First-principles data

According to r²SCAN on HSE06 geometries, the carbon-vacancy pair (C_N–Vac_N) in cubic BN (charge +1, spin 1/2, about Cs symmetry, nucleus: B with 4 N at 1.55 to 1.60 Å, 2.41 Å from the atom with the most spin) (remark: in a test radical the isotropic part was over 25% off the all-electron value) has an isotropic ¹¹B hyperfine coupling constant of 6.30 MHz and an axial part b of the boron-11 hyperfine tensor (where A∥ = a + 2b) of 0.94 MHz.